Simulation summary

formula & symmetry & functional & result \\
\hline
PdTa2O6 & Immm & r2SCAN+rVV10 & ΔH$_{f}$ -2.49 eV atom⁻¹ \\
(11-1)-oriented TlAgS$_{2}$ surface & P2/c, #13 & r²SCAN & surface energy 0.19 J/m² \\